First-principles data

Within optB88-vdW//rev-vdW-DF2, Si2H6 adsorbed on Mo(110) already carrying 3.6 Br adatoms per square nanometre (in-plane cell area 1.12 nm²) (remark: the same calculation in rev-vdW-DF2 missed its lab check on clean surfaces; it may split as it lands) is found to have a binding energy to the surface (negative if bound) of -1.89 eV.
gaseous BCl3(NMe3) (name: trichloro(trimethylamine)boron) was studied in r²SCAN-D4//ωB97X-D3(BJ) (remark: not checked against measurements), where its first vertical ionization energy equals 9.52 eV and its ionization energy (adiabatic, cation in loosely held pieces) equals 8.45 eV.